At the r2SCAN meta-GGA level, rhombohedral ordered NaCdP₀.₅Sb₀.₅ (#160) shows a volume per atom of 24.7 A^3/atom.
According to MACE-MPA-0 (machine-learned potential), rhombohedral Al₂Ga₅P₃Sb₄ (#160) ((0001)-plane biaxial strain: +3%, cell clamped out of plane) has an E_strained − E_unstrained of 18.99 meV per atom and an average in-plane stress (σxx + σyy)/2 (tensile > 0) of 3.695 GPa.
At the r2SCAN meta-GGA level, monoclinic AgInSn₂Te₄ (#10) shows a density of electronic states g(E) within roughly 0.4 eV on either side of the Fermi level of 0.353 states/eV per atom.
According to GW (G0W0 from r2SCAN), Sn3HfSSe7 (Cm) has a calculated smallest valence-to-conduction band gap at the same k-point of 1.110 eV.
At the DFT (PBEsol) level, tetragonal Fe₅Ni₃PdPt (#99) shows a formation enthalpy of -0.04 eV/atom.
At the r2SCAN+SOC level, hexagonal CdK₂ (#191) shows a density of electronic states g(E) within roughly 0.2 eV on either side of the Fermi level of 0.804 states/eV per atom and an average Fermi velocity of 5.375 10⁵ m/s.
At the PET-MAD-S 1.6 (machine-learned potential) level, BaHg2P2 (P-3m1) shows a volume per atom of 25.9 A^3/atom.
At the PET-OMAD-S (machine-learned potential) level, orthorhombic Ag₅Al₄ (#71) shows a bulk modulus B0 of 104 GPa.
According to DFT (PBEsol), orthorhombic ordered Ba₀.₂₅Sr₀.₅Ca₀.₂₅S (#65) (biaxially strained by -3% in the (001) plane) has a volume per atom of 25.8 A^3/atom.
At the DFT-LDA level, orthorhombic GeHfRu (#62) (remark: doubtful: it includes the strain energy of another functional's geometry) shows a formation enthalpy of -0.73 eV/atom.
According to AM05, tetragonal ordered ScHf₀.₅Zr₁.₅Zn₃ (#107) (biaxially strained by +2% in the (001) plane) has a density of electronic states g(E) within roughly 0.4 eV on either side of the Fermi level of 0.743 states/eV per atom.
According to PET-MAD-S 1.6 (machine-learned potential), orthorhombic AsLa₄PTe₂ (#25) (biaxially strained by -2% in the (001) plane) has a volume per atom of 30.6 A^3/atom.